Calculated properties

formula	symmetry	system	functional	remark	substitutional energy [eV]
CaGe2	P-3m1	Y substituting for Ca (7-fold site), site fraction 1/12	r²SCAN	-	0.28
Zr3Co8In	P3m1	Fe substituting for Co (site 2 of 4), 1 in 24	HSE	doubtful: it includes the strain energy of another functional's geometry	0.17
Cr2InTe4	I41/amd	Sn substituting for Cr, site fraction 1/8	MACE-MPA-0 (machine-learned potential)	-	0.17
pyrite-type GeN2	Pa-3	Sn substituting for Ge, site fraction 1/8	r²SCAN	-	1.13